DFT results

| formula | space group | method | remark | p type limit above valence band [eV] | n type limit below conduction band [eV] |
|---|---|---|---|---|---|
| NdBi2O4I | P4/mmm | r²SCAN with HSE06 band edges | - | 0.45 | -0.14 |
| Sr4As2O | I4/mmm | r²SCAN+rVV10 with HSE06 band edges | - | -0.25 | -0.52 |
| Cd₃SeS₂ | Fdd2 | r²SCAN+rVV10 with HSE06 band edges | - | -0.07 | -0.86 |
| ordered W₀.₅Mo₀.₅Se₂ | P-6m2 | r²SCAN+rVV10 with HSE06 band edges | only lower bounds | -1.35 | -0.98 |